Ca2F3Cl [R3m, no. 160], under an applied pressure of 6 GPa | PBE | lattice parameter a 3.794 Å | unit-cell edge length c 22.77 Å | crystal density 3.029 g/cm3 | average nearest-neighbor distance ⟨dNN⟩ 2.332 Å | minimum distance from Ca to its nearest neighbors 2.226 Å | first-shell Ca bond distance (max.) 2.484 Å
Al3MnHoSi [Pmma, no. 51] | PBE | lattice parameter a 7.473 Å | cell parameter along the b axis 4.077 Å | unit-cell edge length c 6.637 Å
ordered Sb2S1.5Te1.5 [C2/m, no. 12] | r2SCAN+rVV10 | lattice parameter a 20.70 Å | cell parameter along the b axis 4.088 Å | unit-cell edge length c 6.944 Å | crystal density 5.474 g/cm3 | average nearest-neighbor distance ⟨dNN⟩ 2.759 Å | β (conventional cell) 94.30 °
MoTaV2O8 [Cmmm, no. 65] | PBE | lattice parameter a 6.607 Å | cell parameter along the b axis 6.720 Å | unit-cell edge length c 5.935 Å | crystal density 6.387 g/cm3 | average nearest-neighbor distance ⟨dNN⟩ 1.982 Å | minimum distance from Mo to its nearest neighbors 1.970 Å
BaSr2Sn3O6 [C2], -2.4% biaxial strain in the (001) plane | r²SCAN | lattice parameter a 9.669 Å | cell parameter along the b axis 5.713 Å | unit-cell edge length c 7.428 Å | crystal density 6.192 g/cm3 | average nearest-neighbor distance ⟨dNN⟩ 2.188 Å | minimum distance from O to its nearest neighbors 2.037 Å
Bi2Al2Li3 [C2/m, no. 12], (010)-plane biaxial strain: +2% | PBEsol | lattice parameter a 17.00 Å | cell parameter along the b axis 4.487 Å | unit-cell edge length c 4.450 Å | crystal density 4.954 g/cm3 | average nearest-neighbor distance ⟨dNN⟩ 2.832 Å | minimum distance from Bi to its nearest neighbors 2.799 Å
Al3PdNiNd [P6_3/mmc, no. 194] | PBEsol | lattice parameter a 5.356 Å | unit-cell edge length c 8.154 Å | crystal density 6.398 g/cm3 | average nearest-neighbor distance ⟨dNN⟩ 2.648 Å | minimum distance from Ni to its nearest neighbors 2.559 Å | first-shell Ni bond distance (max.) 2.559 Å
SnTe [Cmcm], -1.5% uniaxial strain along [100] | rev-vdW-DF2 | lattice parameter a 4.442 Å | cell parameter along the b axis 12.39 Å | unit-cell edge length c 4.610 Å | crystal density 6.448 g/cm3 | average nearest-neighbor distance ⟨dNN⟩ 2.948 Å | minimum distance from Te to its nearest neighbors 2.948 Å; vs observed: unstrained SnTe (Fm-3m): density 6.5 g/cm³
NiRuSi2 [P2_1, no. 4], uniaxial strain ε = +1% along [010] | r²SCAN | lattice parameter a 4.547 Å | cell parameter along the b axis 4.659 Å | unit-cell edge length c 4.553 Å | crystal density 7.436 g/cm3 | average nearest-neighbor distance ⟨dNN⟩ 2.362 Å | minimum distance from Ni to its nearest neighbors 2.344 Å
LaScO3 [R-3c], at 3 GPa | PBEsol | lattice parameter a 5.713 Å | unit-cell edge length c 13.63 Å | crystal density 5.996 g/cm3 | average nearest-neighbor distance ⟨dNN⟩ 2.122 Å | mean bond length between the Sc site and its 6 nearest neighbours 2.069 Å; vs observed: LaScO3 (perovskite, Pnma) at ambient pressure: density 5.786 g/cm³ (from unit-cell volume)
AlZr3HfYN2 [P3m1, no. 156], under an applied pressure of 15 GPa | PBEsol | lattice parameter a 3.135 Å | unit-cell edge length c 14.77 Å | crystal density 7.875 g/cm3 | average nearest-neighbor distance ⟨dNN⟩ 2.396 Å | minimum distance from N to its nearest neighbors 2.172 Å | first-shell N bond distance (max.) 2.228 Å
VHgTl4O5 [Cmcm, no. 63] | PBE+U | lattice parameter a 10.21 Å | cell parameter along the b axis 7.371 Å | unit-cell edge length c 11.38 Å